According to DFT-PBEsol, the band of the Si-O stretch of OH bonded to Ga and Si (one mode per cell) at the reacting site after the step O-H* + GaMe3 → O-GaMe2* + CH4 on Q³ α-cristobalite SiO2(101) surface (4.9 SiOH nm⁻²) (computational cell 1.6 nm² in area) (remark: not checked against measurements; the product may have lower forms) has an infrared band strength per cell for out-of-plane polarisation of 44 km/mol.